a layer of adsorbed CHC on Si-terminated hexagonal MoSi2(10-11) (1.07 nm² cell) was studied in RPBE//rev-vdW-DF2 (remark: not checked against measurements; the surface itself rearranges), where its E_f per adsorbate at 8.4 nm⁻² (average, referenced to CH4(g) and H2(g)) equals 3.85 eV, its E_f per adsorbate at 9.4 nm⁻² (average, referenced to CH4(g) and H2(g)) equals 3.97 eV, its E_f per adsorbate at 12.2 nm⁻² (average, referenced to CH4(g) and H2(g)) equals 4.19 eV and its E_f per adsorbate at 14.1 nm⁻² (average, referenced to CH4(g) and H2(g)) equals 4.48 eV.
Within optB88-vdW//rev-vdW-DF2, CH3C adsorbed on Al/Ir-terminated IrAl(110) (1.02 nm² cell) (remark: not checked against measurements; at best metastable in rev-vdW-DF2; a forced packing, past saturation) is found to have an E_f per adsorbate at 11.7 nm⁻² (average, referenced to CH4(g) and H2(g)) of 3.17 eV.
Within rev-vdW-DF2, an adlayer of (CH3)3CN on Mo(111) (1.55 nm² cell) (remark: not checked against measurements; the surface itself rearranges; a forced packing, past saturation) is found to have an average formation energy per adsorbate at a coverage of 5.2 nm⁻², relative to gas-phase CH4, NH3 and H2 of 2.87 eV.
an adlayer of CH3O on Ru/Si-terminated CsCl-type RuSi(110) (0.97 nm² cell) was studied in r²SCAN+rVV10//rev-vdW-DF2 (remark: not checked against measurements; the surface itself rearranges), where its average formation energy per adsorbate at a coverage of 9.3 nm⁻², relative to gas-phase CH4, H2O and H2 equals 0.80 eV.